formula; space group; system; theory; remark; result
gas-phase oxidative addition of HF to the acetylacetonate complex Rh(C₂H₄)(acac), yielding the fluorine-bearing product RhH(C₂H₄)(acac)F; -; acac: acetylacetonate; ωB97X-D3(BJ); -; "entropy change from separated reactants to the transition state on the singlet potential energy surface at 298 K and 1 bar -143.4 J/(mol K); ΔZPE‡ (singlet, relative to separated reactants) 0.4 kJ mol⁻¹"
zinc-blende GaP; F-43m; Ga on P's site, charge -1, spin 1/2, about Cs symmetry, nucleus: P with 4 Ga at 2.36 to 2.37 Å, 3.9 Å from the atom with the most spin, mean of 2 alike; hybrid DFT (HSE06); the isotropic part lacks core polarization; "smallest-magnitude principal value of the ³¹P hyperfine tensor 44.1 MHz; intermediate-magnitude principal value of the ³¹P hyperfine tensor 46.5 MHz; strongest principal phosphorus-31 hyperfine coupling 101 MHz"
α-cristobalite SiO2(101) with 4.9 single silanols per nm²; -; "reaction O-Sn(tBu)(NMe2)2* + NH3 → O-Sn(tBu)(NH2)(NMe2)* + HNMe2 (co-reactant's ligand exchange; following O-H* + Sn(tBu)(NMe2)3 → O-Sn(tBu)(NMe2)2* + HNMe2; the grafted Sn is bonded to one O of the surface), 1.63 nm² cell"; r²SCAN+rVV10; -; "ε_HOMO of the product slab relative to the vacuum level after removal of any volatile product -5.80 eV; E_LUMO of the reacted slab vs. vacuum (any gas-phase product removed) -1.59 eV; outward dipole of the supercell after the reaction and removal of any gaseous by-product, minus that of the pre-reaction surface 0.06 e Å"
amorphous Ga-Zn oxide (Ga:Zn = 5:1); -; "Ga atom (bonded to 4 O; 3.74 Å from the defect) at interstitial H (charge -1; as a hydroxyl; nearest metals Ga at 2.4 Å, Zn at 2.5 Å, Zn at 2.5 Å, Ga at 2.6 Å and Ga at 2.7 Å)"; DFT (r2SCAN); "such values missed their lab check; a learned potential made the glass; metals trap two of the electrons; includes a lasting rearrangement of the glass"; "⁷¹Ga quadrupole coupling constant (C_Q) 10.4 MHz; ηQ 0.73"
3C-SiC; -; N_C-V_Si pair, 3C structure, -1 charge state, C3v site symmetry; RPBE at r²SCAN's lattice; -; ⟨d(N–Si)⟩ over 3 Si neighbors of the defect N 1.778 Å
Hf(112̄0) surface; P6₃/mmc; 16.0 Å slab model cleaved across an interlayer gap of 1.60 Å, relaxed with (1×1) periodicity, Hf atom nearest the vacuum; DFT (r2SCAN); r2SCAN probably overstates the clean faces' magnetism; "outward displacement from the ideal bulk position -0.15 Å; lateral atomic relaxation from the bulk-truncated position 0.14 Å; Bader charge -0.31 e; closest Hf–Hf separation 2.986 Å"
reaction Ta(NH3)Cp(CO)4* → Ta(NH3)Cp(CO)3* + CO* on N-terminated ε-TaN(10-11); -; -; harmonic transition-state theory on rev-vdW-DF2; this method missed its lab check on barriers; "log10 of the forward rate constant in s⁻¹ at 200 °C 11.2; log10 of the forward rate constant in s⁻¹ at 300 °C 11.4; log10 of the forward rate constant in s⁻¹ at 400 °C 11.6; log10 of the reverse reaction rate per site in s⁻¹ at unit coverages and 300 °C -2.7"
GaSb; -; Be_Ga-Ga_Sb pair, charge -1, C3v symmetry, local vibrational mode: the 2nd highest of 2 found about its light atoms; PBEsol at r²SCAN's lattice; -; harmonic frequency calculated in the 64-atom host supercell with one k-point 235 cm-1
reaction N2H4* → 2 NH2* on Ru(0001) precovered with 1.3 hfac per nm²; -; 1.59 nm² cell, hfac: hexafluoroacetylacetonate; optB88-vdW//rev-vdW-DF2; "the same calculation in rev-vdW-DF2 missed its lab check on clean surfaces' barriers; any barrier to entering the layer is left out"; transition-state level on the energy profile, with the gas-phase reactant as zero -1.93 eV
the gas-phase ligand exchange MoHCl4 + BH3 → MoH2Cl3 + BH2Cl; -; -; ωB97M-V//ωB97X-D3(BJ); not checked against measurements; "H(products) − H(reactants) at 298 K -60.9 kJ mol⁻¹; ΔG of reaction at 100 °C and 1 bar -71.5 kJ mol⁻¹; ΔG of reaction at 200 °C and 1 bar -74.6 kJ mol⁻¹; ΔG of reaction at 300 °C and 1 bar -77.6 kJ mol⁻¹; ΔG of reaction at 400 °C and 1 bar -80.8 kJ mol⁻¹"
Ir(111) (clean surface); -; O atom (bonded to W, and to Ir of the surface) of intact adsorbed WOCl4, θ = 0.98 nm⁻²; RPBE ΔSCF on r²SCAN+rVV10 geometries; "not checked against measurements; partly dissociated, with a bond stretched by over 18%; at best metastable, as a reacted form is lower"; ΔBE(O 1s) vs. O bonded to W in WOCl₄(g) (adsorbate-free surface work function Φ added) -3.02 eV
hafnon (HfSiO₄); -; Si_Hf-Si_Hf pair, ground-state configuration in each charge state; hybrid DFT (HSE06); not checked against measurements; "CTL (0/-2) referenced to the valence band edge, cell volume changed hydrostatically by -1.5% 4.295 eV; CTL (0/-2) referenced to the valence band edge, cell volume changed hydrostatically by +1.5% 3.823 eV; Fermi level above EV at which the stable charge state changes between 0 and -2, with +2% biaxial strain in the (001) plane 3.905 eV; thermodynamic transition level (0/-2) relative to the valence band maximum, uniaxial stress along [100] giving -1% strain, energetically preferred orientation 4.199 eV; thermodynamic transition level (0/-2) relative to the valence band maximum, uniaxial stress along [100] giving +1% strain, energetically preferred orientation 4.084 eV"
bare Ni(111); -; ordered monolayer of the alcohol C8H18O (R-OH → RO* + ½ H2, R = octyl), 3.85 molecules per nm², 1 per cell; rev-vdW-DF2; -; "no. of gauche bonds in tails 0 per cell; mean count of surface attachment bonds 3 per molecule; average adsorbate–substrate bond length d(O–Ni) 1.96 Å"
the reaction CHCCHCCHO* + O* → CHCCHCCO* + OH* on Rh(100); -; -; harmonic transition-state theory on rev-vdW-DF2; this method missed its lab check on barriers; "log10 of the forward rate coefficient in s⁻¹ per surface site at 200 °C, for unit coverages of the reactants 0.5; log10 of the forward rate coefficient in s⁻¹ per surface site at 300 °C, for unit coverages of the reactants 2.8; log10 of the forward rate coefficient in s⁻¹ per surface site at 400 °C, for unit coverages of the reactants 4.4; log10 of the reverse reaction rate per site in s⁻¹ at unit coverages and 300 °C 2.0"
atomic F adsorbed on the Al/Cu-terminated (001) surface of η2-CuAl (axis setting b < c < a); -; simulation cell of 1.23 nm² in the surface plane; r²SCAN+rVV10//rev-vdW-DF2; "not checked against measurements; the surface itself rearranges"; mean reaction energy per adsorbate for forming the adlayer from F₂(g), at 6.5 nm⁻² -4.59 eV
a-InGaZnO (In:Ga:Zn = 5:1:6); -; "In atom (neighbours O at 2.05, 2.11, 2.12, 2.22 and 2.26 Å; nearest metal Zn at 3.01 Å; 2.66 Å from the defect) at interstitial H (charge +1; as a hydroxyl; nearest metals Ga at 2.6 Å, In at 2.7 Å, In at 2.8 Å, In at 2.9 Å and Zn at 3.3 Å)"; DFT (r2SCAN); "such values missed their lab check, which had only other elements; a learned potential made the glass"; "indium-115 quadrupolar coupling C_Q -220 MHz; ηQ 0.61"
elementary step CH₃C* → CH₂C* + H* on the Al/Cu-terminated θ-CuAl₂(101) surface; -; -; rev-vdW-DF2; "not checked against measurements; the surface itself rearranges"; ΔrE for separately adsorbed species 0.14 eV
hydroxylated α-phase Al₂O₃(0001) at 15.3 bridging OH per nm²; -; reaction O-H* + Ge(NMe2)4 → O-Ge(NMe2)3* + HNMe2 (first ligand exchange), periodic cell with a 1.37 nm² cross section; RPBE//r²SCAN+rVV10; r2SCAN+rVV10 missed its lab check on barriers; "activation energy, taken as the largest minimum-to-saddle rise 2.71 eV; E(TS) − E(separated reactants) 3.28 eV; reverse energy barrier, maximum climb from a local minimum to a saddle point 2.14 eV; overall ΔE‡ including the desorption step (greatest rise from any state to any that follows it) 3.28 eV"
aqueous cleavage of the Si-As bond of SiH2(OH)-AsH2 (a cluster model of arsenic-doped silicon) by OH⁻ with N(CH3)4⁺; -; associative route in 1 M pre-associated etchant with 3 extra explicit solvent waters; ωB97M-V/C-PCM//B3LYP-D4; "this method missed its lab check; the change with temperature is unreliable"; per-bond log10 TST rate (rate in s⁻¹) for 1 M preassociated etchant at T = 80 °C 4.6
V_O near the a-HfO₂/1L-WSe₂ interface; -; d = 3.2 Å from interface 1 into a-HfO₂, local coordination 3 × Hf; HSE06+D3(BJ); "one site in one model; the defect moves or rebonds away from this site; this method missed its lab check"; 177Hf isotropic hyperfine interaction at the main spin-bearing atom, charge state +1 413.0 MHz
a-InGaZnO (In:Ga:Zn = 10:1:1); -; "In atom (bonded to 5 O; 3.27 Å from the defect) at an O vacancy with one H 2.5 Å away (charge -1; as H on metal; the missing O was bonded to 3 In and 1 Ga; the metals nearest to the vacant site are Ga at 1.6 Å, In at 2.1 Å, In at 2.2 Å, In at 2.4 Å and In at 3.6 Å)"; DFT (r2SCAN); "not checked against measurements; a learned potential made the glass; the structure isn't a minimum in HSE06; metals trap two of the electrons, and in HSE06 such forms are almost never as stable as charge +1; without the cell's charged background, about 0.2 eV higher per unit of positive charge; with the core hole its sign may differ"; "initial-state In 1s core-level shift (CLS) from the mean In binding energy in the defect-free film -0.16 eV; initial-state indium 1s core-electron binding energy minus that of the same atom without the defect 0.00 eV"
H_i near the interface of Al₀.₅Ga₀.₅N grown pseudomorphically on GaN(0001); -; 2.4 Å into the Al0.5Ga0.5N from interface 1, the Ga face, (0001), of GaN against Al0.5Ga0.5N, bonded to 1 N at charge +1, bonded to 1 Al + 2 Ga at charge -1; HISS; "one site in one model; the same calculation in HSE06 missed its lab check"; Fermi level position above the GaN VBM where the stable charge state changes between +1 and -1 3.20 eV
amorphous In-Ga-Zn oxide (In:Ga:Zn = 4:1:1); -; "O atom (bonded to 1 In, 1 Ga and 1 Zn; 3.36 Å from the defect) at an O vacancy (charge 0; the missing O was bonded to 3 In and 1 Zn; nearest metals In at 1.9 Å, In at 2.2 Å, Zn at 2.5 Å, In at 2.6 Å and Ga at 3.2 Å)"; DFT (r2SCAN); "such values missed their lab check; a learned potential made the glass"; "¹⁷O quadrupole coupling C_Q (eQV_zz/h) 4.60 MHz; ηQ 0.41"
β-Si₃N₄; P6₃/m; B_Si-Si_N pair, N site, CN = 3 (Si), d_avg = 1.73 Å, M = 0 μB (q = 0), 1 μB (q = -1); hybrid DFT (HSE06); "the same atoms are lower as another defect; one charge is never the lowest (negative U); such energies were too low in their lab check"; "vertical emission energy for recombination of a conduction band electron with the defect in charge state 0 0.06 eV; vertical photoionisation energy for electron release from charge state -1 2.61 eV; vertical emission energy for radiative hole capture at charge state -1 3.15 eV; vertical photoionisation energy for hole release from charge state 0 5.70 eV"
aqueous-phase H₂O₂ oxidation of the SiH(SiH₃)₂-SiH₃ cluster model of Si at its Si-Si bond; -; with 2 extra water molecules treated explicitly, 1 mol L⁻¹ etchant, oxidation via a multistep mechanism; ωB97M-V/SMD//B3LYP-D4; this method missed its lab check; "Gibbs free energy of association of the separated reactants into the reactant complex at 25 °C 27.8 kJ mol⁻¹; Gibbs free energy change at 25 °C from the separated reactants to transition state 1 (Si-O bond-forming step) 121.9 kJ mol⁻¹; Gibbs energy of the uncleaved intermediate referenced to infinitely separated reactants at 25 °C 110.8 kJ mol⁻¹; relative Gibbs energy of TS2 at 25 °C (forming Si-O, breaking Si-Si and O-O, transferring H, separated reactants = 0) 129.5 kJ mol⁻¹; Gibbs energy ΔG of the post-reactive complex relative to the reactants at infinite separation (25 °C) -455.3 kJ mol⁻¹"
NbSi₂; P6₂22; Au solute, chemical potentials bounded by the elemental phases or spontaneous vacancy formation, competing compounds not considered; optB86b-vdW on r²SCAN geometries; "the same calculation in r2SCAN missed its lab check; this route is in doubt"; "Nb-rich equilibrium activation enthalpy of diffusion via V_Nb, with its most stable site as the zero of energy 10.87 eV; Si-rich equilibrium activation enthalpy of diffusion via V_Nb, with its most stable site as the zero of energy 6.87 eV"
ordered Sc₀.₁₂₅Al₀.₈₇₅N; Cm; Pt_Sc center, ordered alloy; DD-RSH-CAM; -; "Pt–N nearest-neighbour bond length for charge -3 2.06 Å; magnitude of the Pt displacement from its lattice site for defect charge -3 0.65 Å"
ligand-exchange pathway from TiH₃I + BH₃ to TiH₄ + BH₂I in the gas phase; -; -; collision-limit rate theory on PW6B95-D3(BJ)//ωB97X-D3(BJ); "not checked against measurements; no saddle was found, and the real rate may be far lower; the pair may be trapped as a complex"; "upper limit to log₁₀ k at 100 °C (high-pressure limit, k in cm³ molecule⁻¹ s⁻¹) -26.9; upper limit to log₁₀ k at 200 °C (high-pressure limit, k in cm³ molecule⁻¹ s⁻¹) -23.2; upper limit to log₁₀ k at 300 °C (high-pressure limit, k in cm³ molecule⁻¹ s⁻¹) -20.8; upper limit to log₁₀ k at 400 °C (high-pressure limit, k in cm³ molecule⁻¹ s⁻¹) -19.1"
c-BN; -; Be_B-Mg_B pair, charge -1, spin 1/2, about Cs symmetry, nucleus: N with 4 B at 1.54 to 1.57 Å, 2.31 Å from the atom with the most spin, mean of 2 alike; r²SCAN on HSE06 geometries; -; "¹⁴N nuclear quadrupole coupling constant 0.38 MHz; ∫(ρ↑ − ρ↓) dV over the atom's Voronoi cell 0.057 electrons"
a-In-Zn-O (cation ratio In:Zn = 1:2); -; "O atom (bonded to 4 Zn; 3.47 Å from the defect) at an O vacancy (charge 0; the missing O was bonded to 3 Zn; nearest metals Zn at 1.5 Å, Zn at 1.7 Å, Zn at 1.7 Å, Zn at 2.9 Å and Zn at 3.2 Å)"; LAK on r²SCAN geometries; "such values missed their lab check; a learned potential made the glass"; ¹⁷O quadrupole coupling C_Q (eQV_zz/h) 2.07 MHz
hydroxyl-covered monoclinic HfO₂(1̄11) with OH densities of 2.3 nm⁻² (terminal) and 2.3 nm⁻² (bridging); -; "Ge atom (in Cl3Ge; bonded to 3 Cl, and to 3 O of the surface) of reacted GeCl4 (split into Cl3Ge (on Hf and O) and Cl (on Hf)), θ = 0.76 nm⁻²"; r²SCAN+rVV10; other products may be lower; "shortest Ge-Cl bond distance 2.18 Å; longest Ge-Cl bond distance 2.37 Å; distance from Ge to the nearest surface O atom 1.82 Å; d_max(Ge–O_surf) 2.03 Å; height above the topmost non-hydrogen atom of the adsorbate-free surface 0.1 Å"
clean a-InGaZnO₄ surface; -; etch step NF3(g) → F (on 2 Zn) + NF2 (on 1 O) (NF3 breaking its N-F bond), periodic slab with a lateral area of 1.16 nm²; r²SCAN+rVV10; one patch of a glass that a learned potential made; "computed HOMO–LUMO gap of the thin slab before the step, including surface states 1.92 eV; computed band gap of the thin slab at the transition state, including surface states 1.78 eV; computed bandgap of the thin slab with surface states in the adsorbed-product configuration 1.79 eV"